First-principles data

We ran PBEsol on SrHgBi (space group P63mc) and found that its heat of formation is -0.57 eV per atom.
When Ta4ReWMnCr (space group Pmm2) (1 + 1 superlattice) is calculated with r2SCAN, the V/N is 15.5 Å³/atom.
When AgNiCu<sub>2</sub>Co<sub>2</sub> (space group Amm2, #38) (1/1 SL) is calculated with PBEsol, the heat of formation is 0.27 eV per atom.
When Mo<sub>2</sub>AsP (space group Pmm2, #25) (4/4 SL) is calculated with MACE-MPA-0 (machine-learned potential), the V/N is 15.1 Å³/atom.
When Ga<sub>2</sub>Ti<sub>4</sub>GeC (space group P-6m2, #187) (2/2 SL) is calculated with SevenNet-0 (machine-learned potential), the V/N is 15.2 Å³/atom.
When CrVN (space group P31m, #157) (1/1 SL) is calculated with PBEsol, the N(E) within ~0.4 eV of E<sub>F</sub> is 0.890 states/eV per atom, the isotropic shear modulus μ (Hill approximation) is 150.8 GPa, the polycrystalline Young's modulus (Hill) is 387.4 GPa, the maximum phonon frequency at Γ (simulation cell) is 690.8 1/cm, the ν<sub>VRH</sub> is 0.285 and the aggregate compressional wave velocity V<sub>P</sub> is 8.685 km/s.
When Pd<sub>2</sub>HfCd (space group Fm-3m, #225) is calculated with PBEsol, the N(E) within ~0.4 eV of E<sub>F</sub> is 0.575 states/eV per atom.
We ran HSE06 on α′-Ag3In (space group Pm-3m) and found that its N(E) within ~0.4 eV of E<sub>F</sub> is 0.249 states/eV per atom.
We ran HLE16 on PbSeS (space group P2<sub>1</sub>2<sub>1</sub>2, #18) (2/2 SL) and found that its optical transition energy (median) is 4.474 eV.
When AuAgPt<sub>6</sub> (space group P4/mmm, #123) (1/1 SL) is calculated with vdW-DF-cx, the theoretical VBM–CBM gap is 0.00 eV.
When AgCaBa (space group Cmcm, #63) is calculated with PBEsol, the N(E) within ~0.4 eV of E<sub>F</sub> is 0.948 states/eV per atom.
When NiCoV<sub>2</sub>Si<sub>2</sub> (space group P-6m2, #187) (1/1 SL) is calculated with WC, the N(E) within ~0.4 eV of E<sub>F</sub> is 0.998 states/eV per atom.